Computed values

| Compound | Case | Theory | Remark | C_Q(¹⁷O) [MHz] | Electric-field-gradient (EFG) asymmetry η |
|---|---|---|---|---|---|
| amorphous InGaZnO₄ (a-InGaZnO₄) | O atom (bonded to 1 In, 1 Ga and 2 Zn; 3.07 Å from the defect) at an O vacancy (charge +2; the missing O was bonded to 3 In; nearest metals In at 2.1 Å, In at 2.2 Å, In at 2.2 Å, Zn at 3.0 Å and In at 3.2 Å) | DFT (r2SCAN) | such values missed their lab check; a learned potential made the glass | -1.43 | 0.64 |